First-principles data

formula & space group & method & remark & hole mass (harmonic mean over directions) [m_e] \\
\hline
CsYbO$_{2}$ & R$\bar{3}$m, No. 166 & DFT-r2SCAN & 4f levels left out & 1.146 \\